Simulation summary

LuNi2 Laves phase [Fd-3m] by PBEsol => minimum optical phonon frequency ω_min at the Γ point (imaginary modes negative) 117.8 cm-1
rhombohedral Co1 Ni1 Si2 Zr2 [R-3m, no. 166] by PET-OMat-S (machine-learned potential) => minimum optical phonon frequency ω_min at the Γ point (imaginary modes negative) 95.90 cm-1
IrZn7 [Fm-3m] by PBEsol => minimum optical phonon frequency ω_min at the Γ point (imaginary modes negative) 97.50 cm-1
hexagonal Cu15 Pt1 [P-6m2, no. 187] by SevenNet-l3i5 (machine-learned potential) => minimum optical phonon frequency ω_min at the Γ point (imaginary modes negative) 63.03 cm-1
FePt3Cd2 [P4/mmm] by PBEsol => minimum optical phonon frequency ω_min at the Γ point (imaginary modes negative) 52.81 cm-1
monoclinic Cu2 Mo1 O4 [C2/c, no. 15] by PET-OMat-S+D3(BJ) (machine-learned potential) => minimum optical phonon frequency ω_min at the Γ point (imaginary modes negative) 50.45 cm-1
Mg2YIn3 [Cmmm] by MACE-MPA-0 (machine-learned potential) => minimum optical phonon frequency ω_min at the Γ point (imaginary modes negative) 69.05 cm-1
SrIrNiBiSb [P4/nmm] by PET-OMat-S (machine-learned potential) => minimum optical phonon frequency ω_min at the Γ point (imaginary modes negative) 43.57 cm-1
tetragonal Fe1 Hf5 Zn4 [P4/mmm, no. 123] by SevenNet-l3i5 (machine-learned potential) (remark: doubtful: it relaxed to a cell whose proportions differ from the given one's by over 8%) => minimum optical phonon frequency ω_min at the Γ point (imaginary modes negative) 23.57 cm-1
cubic Fe2 Re1 Si1 [Fm-3m, no. 225] by PET-OMat-S (machine-learned potential) => minimum optical phonon frequency ω_min at the Γ point (imaginary modes negative) 155.6 cm-1
TaPd [P4/mmm] by HSE06 => minimum optical phonon frequency ω_min at the Γ point (imaginary modes negative) 124.4 cm-1
tetragonal Bi1 O1 S2 Sb1 [P4/nmm, no. 129] by MACE-MPA-0+D3(BJ) (machine-learned potential) => minimum optical phonon frequency ω_min at the Γ point (imaginary modes negative) -61.89 cm-1